Calculated properties

| Formula | Case | Theory | Remark | Result |
|---|---|---|---|---|
| Fe(C2H4O7P2)(H2O)4²⁻ (aq) | octahedral, quintet, ligand bound by 2 phosphoryl O, protonated at alcohol O; ligand, in any protonation state: 1-hydroxyethane-1,1-diphosphonate | ωB97M-V/SMD//B3LYP-D4 with no outer waters | - | HOMO energy level (E_HOMO) -7.859 eV; lowest unoccupied MO energy (orbital may be spatially diffuse) 0.668 eV; implicit-solvent free energy of solvation -1065.2 kJ/mol; μ (center-of-mass origin) 29.11 D |
| first transition state in the aqueous oxidation of the Ge-Ge bond of Ge(OH)3-GeH3 (a cluster model of germanium) by H2O2 | 3 further explicit waters, etchant at 1 mol/L, multistep oxidation; at this point: Ge-O forms and 2 H transfers | B3LYP-D4/C-PCM | - | Ge-Ge bond distance (bond to the leaving group) 2.445 Å; imaginary frequency (absolute value) 674 cm-1; bond-forming Ge–O distance 2.096 Å; angle between the incoming and leaving groups at the reaction center 88 degrees |
| breaking of the Ga-As bond in a cluster model of GaAs, Ga(OH)2(H2O)-AsH2, on reaction with OH⁻ in the aqueous phase | extra explicit H2O: 6, etchant: 1 mol/L, reaction type: hydrolysis | ωB97M-V/SMD//B3LYP-D4 | this method missed its lab check; includes the metal's uptake of water; the metal may hold too few waters | reactant-complex free energy at 25 °C, referenced to the free reactants -54.8 kJ/mol; Gibbs energy of the intermediate relative to the separated reactants (with the bond broken and no new group other than water on the metal, 25 °C) 19.9 kJ/mol; G_rel of the 2nd TS (H transfer, 25 °C, reference: reactants at infinite separation) 21.4 kJ/mol; Gibbs energy ΔG of the post-reactive complex relative to the reactants at infinite separation (25 °C) -51.4 kJ/mol |
| amorphous SiO2 surface with an OH density of 4.1 nm⁻² | RuO4 adsorbed on a full inhibitor layer of methanesulfonic acid (bound by MeSO3H + OH* → CH3SO3* + H2O; 3.4 per nm²), less one molecule per cell,, at a gas pressure of 10 Pa, in a 1.45 nm² simulation cell | transition-state theory on HSE06-D3(BJ)//r2SCAN+rVV10 | not checked against measurements; one patch of a glass that a learned potential made; the slab has a lower form; with estimated vibrations | base-10 logarithm of the equilibrium fractional coverage of the intact adsorbate at 250 °C, without reactions -6.1 |
| low-density amorphous InGaZnO4 (5.24 g/cm³) | O atom (bonded to 1 In and 2 Zn; 3.30 Å from the defect) at interstitial H (charge +1; as a hydroxyl; nearest metals Zn at 2.4 Å, In at 2.5 Å, In at 2.7 Å, In at 2.7 Å and Zn at 3.6 Å) | LAK on r2SCAN geometries | such values missed their lab check; a learned potential made the glass | C_Q (e²qQ/h) of ¹⁷O 4.78 MHz |
| breaking of the Ga-As bond in a cluster model of GaAs, GaCl2(H2O)-AsH2, on reaction with OH⁻ in the aqueous phase | extra explicit H2O: 3, etchant: 1 mol/L, reaction type: hydrolysis | ωB97M-V/SMD//B3LYP-D4 | this method missed its lab check; in ωB97M-V/SMD it lies below a neighboring minimum, so is no barrier from that side; includes the metal's uptake of water; the metal may hold too few waters | G_rel of the 2nd TS (H transfer, 25 °C, reference: reactants at infinite separation) 21.0 kJ/mol |
| formation of adsorbed EtCp and SiH from adsorbed cyclo[C(CH2CH3)(SiH)CHCHCHCH] on CsCl-type RuSi(110) terminated by both ruthenium and silicon | - | RPBE//rev-vdW-DF2 | not checked against measurements | reaction energy with each species adsorbed separately 0.40 eV |
| gas-phase dissociation WCl5(OEt) → WCl5 + OEt | - | r2SCAN-D4//ωB97X-D3(BJ) | not checked against measurements; a structure keeps a stray imaginary mode | BDE(0 K) 2.95 eV |